a-Si3N4 with 4.3 NH2 sites and 4.3 NH sites per nm² of surface, N atom (bonded to 2 C and Mo, and to Si of the surface) of intact adsorbed Mo(NMe2)4, θ = 0.86 nm⁻² by r2SCAN ΔSCF on r2SCAN+rVV10 geometries (remark: its lab check passed, but had no case like this; one small patch, and a learned potential made the glass; the surface is metastable, as it has a lower form; partly dissociated, with a bond stretched by over 18%; a bond of the surface opens) -> N 1s core ionization energy (relative to the vacuum level of the surface with no adsorbate, calibrated using one experimental peak) 403.52 eV, binding energy offset of the nitrogen 1s photoemission peak from the substrate's own peak 2.50 eV, N 1s initial-state shift vs. the substrate line 2.46 eV, core-hole screening contribution to the N 1s BE shift relative to the substrate signal 0.04 eV